{"compound": "Ba₂ThGeO₆", "space_group": "Fm-3m", "method": "DFT-HSE06", "computed least direct gap [eV]": 5.97}
{"compound": "BaYAuTeSe₂", "space_group": "Cmcm", "method": "DFT-HSE06", "computed least direct gap [eV]": 1.60, "computed band gap with spin-orbit coupling [eV]": 1.44}
{"compound": "tricalcium diarsenide", "space_group": "Fddd", "system": "no spin", "method": "r²SCAN+rVV10", "computed least direct gap [eV]": 0.46}
{"compound": "NaRuO3", "space_group": "Pnma", "method": "DFT-HSE06", "computed least direct gap [eV]": 1.41}
{"compound": "BaSrCrRuO₆", "space_group": "P6₃mc", "method": "DFT-r2SCAN", "computed least direct gap [eV]": 0.88}
{"compound": "CaZnUO₅", "space_group": "I4/mmm", "method": "DFT-r2SCAN", "computed least direct gap [eV]": 1.81}
{"compound": "Nb₉O₂₁(AsO₄)", "space_group": "I-4", "method": "DFT-HSE06", "computed least direct gap [eV]": 3.84}
{"compound": "Y₃MnO₆", "space_group": "Cmc2₁", "method": "r²SCAN+U", "computed least direct gap [eV]": 0.95}
{"compound": "CuFe5O8", "space_group": "F-43m", "method": "r²SCAN+U", "computed least direct gap [eV]": 0.18}
{"compound": "YNb3O6", "space_group": "P6322", "method": "DFT-r2SCAN", "computed least direct gap [eV]": 1.67}
{"compound": "Ru2WO6", "space_group": "P42/mnm", "method": "DFT-HSE06", "computed least direct gap [eV]": 1.06, "density [g/cm³]": 8.30, "energy above competing phases [meV/atom]": 27}
{"compound": "La₂YCuO₅", "space_group": "Pmmm", "method": "DFT-r2SCAN", "computed least direct gap [eV]": 1.27}
{"compound": "Fe₂MoO₆", "space_group": "Pbcn", "method": "r²SCAN+U", "computed least direct gap [eV]": 2.44}
{"compound": "Zn₂Ti₃O₈", "space_group": "Cmce", "method": "DFT-r2SCAN", "computed least direct gap [eV]": 2.85}
{"compound": "MnPdTeO₆", "space_group": "P312", "method": "r²SCAN+U", "computed least direct gap [eV]": 1.30}
{"compound": "ScAl₃O₆", "space_group": "Cc", "method": "DFT-r2SCAN", "computed least direct gap [eV]": 5.59}
{"compound": "FePaO₄", "space_group": "I4₁/amd", "method": "DFT-HSE06", "computed least direct gap [eV]": 3.80}
{"compound": "MnRu2Se5", "space_group": "P21", "method": "r²SCAN+rVV10", "computed least direct gap [eV]": 0.57}
{"compound": "ScIn(BO₃)₂", "space_group": "R-3", "method": "DFT-r2SCAN", "computed least direct gap [eV]": 5.14}
{"compound": "TiMoO₄F₂", "space_group": "Pc", "method": "DFT-HSE06", "computed least direct gap [eV]": 3.33}
{"compound": "BaAu₂NbS₄", "space_group": "P-1", "method": "DFT-r2SCAN", "computed least direct gap [eV]": 0.82}
{"compound": "cesium monosilicide", "space_group": "P-43n", "method": "DFT-HSE06", "computed least direct gap [eV]": 2.14, "computed band gap with spin-orbit coupling [eV]": 2.14}
{"compound": "FeScRuO₅", "space_group": "P2₁/c", "method": "r²SCAN+U", "computed least direct gap [eV]": 0.38}
{"compound": "Cr₂GeO₅", "space_group": "P-1", "method": "r²SCAN+U+rVV10", "computed least direct gap [eV]": 2.79}